DFT results

According to r2SCAN+U, monoclinic CaCuMgF₆ [C2/c] has a volume of 12.7 Å³/atom. At the r2SCAN level, tetragonal CeOs₂Si₂ [I4/mmm] shows a volume of 17.2 Å³/atom. At the r2SCAN+rVV10 level, orthorhombic HgH₂SeBr₂ [Cmc2₁] shows a volume of 22.3 Å³/atom. At the r2SCAN level, monoclinic V₄Mo₂Ge₃C₃ [C2/c] shows a volume of 12.2 Å³/atom.